Simulation summary

Compound & Space group & System & Theory & Density of electronic states g(E) within roughly 0.4 eV on either side of the Fermi level [states/eV per atom] \\
\hline
LiAlSi & No. 129 & cadmium substituting for aluminum (CdAl), doped with 12.5% cadmium & RPBE+D3 & 0.183 \\
PtSe$_{2}$ & - & antimony substituting for selenium (SbSe) in a sheet, doped with 7.14% antimony & GFN1-xTB (tight binding) & 0.255 \\